Simulation summary

With PET-OMAD-S (machine-learned potential), we obtain for Ag2CdGeTe4 (I-42m) an elastic tensor component C44 of 21.11 GPa, a highest zone-center phonon frequency of the computed cell of 215.3 cm-1, a ν (Hill average) of 0.346, a longitudinal sound speed in the polycrystalline material of 3.293 km s⁻¹, a transverse sound velocity vt of the polycrystalline aggregate of 1.598 km s⁻¹ and an elastic Debye temperature θD of 169.4 K.

With PET-OMAD-S+D3(BJ) (machine-learned potential), we obtain for SrZnSi2N4 (I-4) an elastic tensor component C44 of 92.86 GPa, a ν (Hill average) of 0.314, a longitudinal sound speed in the polycrystalline material of 6.971 km s⁻¹, a transverse sound velocity vt of the polycrystalline aggregate of 3.628 km s⁻¹ and an elastic Debye temperature θD of 536.9 K.

Calculations on CdTl4P4S (R3m) with PET-OMAD-S (machine-learned potential) yield an elastic tensor component C44 of 22.37 GPa, a ν (Hill average) of 0.278, a longitudinal sound speed in the polycrystalline material of 3.612 km s⁻¹, a transverse sound velocity vt of the polycrystalline aggregate of 2.002 km s⁻¹ and an elastic Debye temperature θD of 222.0 K.

With PET-OMAD-S (machine-learned potential), we obtain for infinite-layer SrCuO2 (P4/mmm) an elastic tensor component C44 of 48.68 GPa, a ν (Hill average) of 0.268, a longitudinal sound speed in the polycrystalline material of 5.933 km s⁻¹, a transverse sound velocity vt of the polycrystalline aggregate of 3.341 km s⁻¹ and an elastic Debye temperature θD of 471.4 K.